At the r²SCAN level, Au5NiSb (space group P4/mmm) shows a ΔHf of 0.1 eV/atom.